First-principles data

* fluorinated (1̄11) facet of m-HfO₂ (θ_F = 18.3 nm⁻²), Hf atom (bonded to 4 N, and to F of the surface) of intact adsorbed Hf(NEtMe)4, adsorbate coverage of 0.76 per nm²: PBEsol ΔSCF on r²SCAN+rVV10 geometries (remark: its lab check passed, but had no case like this; the surface is metastable, as it has a lower form; a bond of the surface opens; less sure for a transition metal in a compound) Hf 4f7/2 CLS relative to the substrate component -2.03 eV